Compound, Symmetry, Case, Theory, "net atomic charge of W from Bader analysis, defect charge state -2 [e]"
ordered Hf0.5Zr0.5O2, "P-1, No. 2", "interstitial W atom (W(i)), atomically ordered alloy", r²SCAN, 0.55